RbCuVTe₃ in P2₁/m was studied in r²SCAN+rVV10, where its modulus of the V atomic spin moment with SO coupling equals 1.86 μ_B.

Within r²SCAN, Heusler Fe₂TiSn in Fm-3m is found to have a modulus of the Fe atomic spin moment with SO coupling of 2.17 μ_B.

V₄Ir₅Al in P4/mmm was studied in r²SCAN, where its modulus of the V atomic spin moment with SO coupling equals 0.72 μ_B.

SnNbMoO₆ in P4₂nm was studied in r²SCAN+U, where its modulus of the Mo atomic spin moment with SO coupling equals 1.74 μ_B.

YMnPaO₆ in P312 was studied in r²SCAN+U, where its modulus of the Mn atomic spin moment with SO coupling equals 2.65 μ_B.

Within r²SCAN, Na₂BaNp₂O₇ in I4/mmm is found to have a modulus of the Np atomic spin moment with SO coupling of 1.61 μ_B.

K₂Th₂PuTe₆ in C2/m was studied in r²SCAN+rVV10, where its modulus of the Pu atomic spin moment with SO coupling equals 5.13 μ_B and its total spin mag. moment incl. SO coupling equals 5.83 μB per formula unit.

Within r²SCAN, Fe2WAl in Fm-3m is found to have a modulus of the Fe atomic spin moment with SO coupling of 1.85 μ_B.

Within r²SCAN+U, Cs2PuB2O7 in C2/c is found to have a modulus of the Pu atomic spin moment with SO coupling of 1.60 μ_B and a total spin mag. moment incl. SO coupling of 1.89 μB per formula unit.

Within r²SCAN, Tl₅Pu₃O₁₂ in P-62m is found to have a modulus of the Pu atomic spin moment with SO coupling of 1.47 μ_B and a total spin mag. moment incl. SO coupling of 4.64 μB per formula unit.

In₂PuCl₆ in P2₁/c was studied in r²SCAN+U, where its modulus of the Pu atomic spin moment with SO coupling equals 3.70 μ_B and its total spin mag. moment incl. SO coupling equals 3.86 μB per formula unit.

Rb3Sr2NpO6 in C2/m was studied in r²SCAN+U, where its modulus of the Np atomic spin moment with SO coupling equals 1.73 μ_B and its total spin mag. moment incl. SO coupling equals 1.87 μB per formula unit.

Within r²SCAN, Ni2Pd5Au5 in C2/m is found to have a modulus of the Ni atomic spin moment with SO coupling of 1.09 μ_B and a total spin mag. moment incl. SO coupling of 2.53 μB per formula unit.

Within r²SCAN+U, Li₅UO₅ in C2/m is found to have a modulus of the U atomic spin moment with SO coupling of 0.81 μ_B.

FeSn₂(BO₃)₂ in C2/m was studied in r²SCAN+U+rVV10, where its modulus of the Fe atomic spin moment with SO coupling equals 3.46 μ_B.

Within r²SCAN, CoIr₅Ga₆ in Cmmm is found to have a modulus of the Co atomic spin moment with SO coupling of 1.32 μ_B and a total spin mag. moment incl. SO coupling of 1.08 μB per formula unit.

Within r²SCAN, Ta₃MnRu₄ in Pmmm is found to have a modulus of the Mn atomic spin moment with SO coupling of 3.95 μ_B.

Within r²SCAN+U, PuP2O7 in Pa-3 is found to have a modulus of the Pu atomic spin moment with SO coupling of 3.38 μ_B and a total spin mag. moment incl. SO coupling of 3.83 μB per formula unit.

Sc₆CoSn₂ in P-62m was studied in r²SCAN, where its modulus of the Co atomic spin moment with SO coupling equals 0.56 μ_B and its total spin mag. moment incl. SO coupling equals 2.81 μB per formula unit.

Ra₂CeUO₆ in Fm-3m was studied in r²SCAN+U, where its modulus of the Ce atomic spin moment with SO coupling equals 0.93 μ_B and its modulus of the U atomic spin moment with SO coupling equals 0.84 μ_B.

Ni5PtSe8 in F-43m was studied in r²SCAN, where its modulus of the Ni atomic spin moment with SO coupling equals 0.36 μ_B and its total spin mag. moment incl. SO coupling equals 0.85 μB per formula unit.

Within r²SCAN, HfRh₂Pt₈ in C2/m is found to have a modulus of the Rh atomic spin moment with SO coupling of 0.45 μ_B, a modulus of the Pt atomic spin moment with SO coupling of 0.11 μ_B and a total spin mag. moment incl. SO coupling of 1.65 μB per formula unit.

Tl₂TcBr₂F₄ in C2/m was studied in r²SCAN+rVV10, where its modulus of the Tc atomic spin moment with SO coupling equals 1.68 μ_B.

Within r²SCAN, CoPtCu in P4/nmm is found to have a modulus of the Co atomic spin moment with SO coupling of 2.10 μ_B, a modulus of the Pt atomic spin moment with SO coupling of 0.20 μ_B and a total spin mag. moment incl. SO coupling of 2.17 μB per formula unit.